At the DFT-r2SCAN level, Sc2InAlN4 (Pm) (+1% uniaxial strain along [010]) shows a static εr of 12.4.
At the DFT-PBEsol level, ZnGaAlSO3 (P1) shows a static εr of 7.8.
According to DFT-r2SCAN, InGaAlBAsN3 (P1) (remark: doubtful) has a static εr of 15.6.
According to DFT-r2SCAN, BeAg2SiS4 (I-4) has a static εr of 8.4.
At the DFT-r2SCAN level, RbTaF6 (Fm-3m) (+2% uniaxial strain along [111]) shows a static εr of 3.4.
According to DFT-PBEsol, Mg2Zn3Se4Te (Imm2) (at 4 GPa) has a static εr of 8.8.
At the r2SCAN+D3(BJ) level, CaZn2SeO6 (R3) shows a static εr of 15.5.
At the r2SCAN+D3(BJ) level, rhombohedral BiAlO3 (R3c) shows a static εr of 51.2. Experimentally, it has a static permittivity of 94.2 (rhombohedral, ceramic, 298 K).
At the DFT-PBEsol level, Ga3B2P5 (R3m) (remark: doubtful) shows a static εr of 11.6.
According to DFT-PBEsol, ordered Cs0.75Rb0.25Br (Cmmm) has a static εr of 5.8.
According to DFT-PBEsol, Rb2KTcO4 (I-4) (at 10 GPa) (remark: doubtful) has a static εr of 6.9.
At the DFT-r2SCAN level, ordered In0.5Ga0.5Se (P21/m) (remark: doubtful) shows a static εr of 15.0.
At the DFT-r2SCAN level, Sc3In3GaN7 (R3m) shows a static εr of 49.7.
At the DFT-PBEsol level, Cs2NaIrCl6 (Fm-3m) (-0.8% uniaxial strain along [110]) shows a static εr of 7.0.
According to DFT-PBEsol, Al3InAs4 (P-43m) (at 1.5 GPa) has a static εr of 12.5.
According to DFT-PBEsol, ordered CdS0.75Se0.25 (Pmm2) (remark: doubtful) has a static εr of 10.3.
According to DFT-PBEsol, Be3Zn2SeTe4 (R3m) (-0.75% uniaxial strain along [11-20]) (remark: doubtful) has a static εr of 9.6.
According to DFT-r2SCAN, delafossite AgAlO2 (R-3m) has a static εr of 10.0.
At the DFT-r2SCAN level, TaPO5 (P4/nmm) (at 20 GPa) shows a static εr of 13.1.
According to DFT-PBEsol, CaAsPN4 (Cc) has a static εr of 12.7.
According to DFT-PBEsol, Mg2Cd2SeS3 (Imm2) has a static εr of 25.8.
At the DFT-r2SCAN level, CaLaZnNbO6 (P1) shows a static εr of 61.2.
At the DFT-PBEsol level, Cs4Ca2MgZnAs4 (I-42m) (remark: doubtful) shows a static εr of 14.8.
At the DFT-PBEsol level, MgAl2Se4 (I-42m) (-1.5% biaxial strain in the (001) plane) shows a static εr of 8.3.
According to DFT-PBEsol, Na2Sc2S3Te (C2) has a static εr of 11.1.
At the DFT-r2SCAN level, Na2La4Ta2S11O (P1) (at 6 GPa) shows a static εr of 23.3.
According to DFT-PBEsol, Cs2SrPb2Se4 (C2/m) (remark: doubtful) has a static εr of 12.3.
According to DFT-r2SCAN, LuScTa2O8 (C2) has a static εr of 23.3.
According to DFT-PBEsol, GeGa2O4 (Ama2) (-1% biaxial strain in the (010) plane) has a static εr of 11.1.
At the DFT-PBEsol level, RbIBr2 (P63/mmc) shows a static εr of 5.6.
According to DFT-PBEsol, ordered MgS0.2Se0.8 (R3m) has a static εr of 7.2.
At the DFT-PBEsol level, RbLi2As (Fm-3m) shows a static εr of 25.4.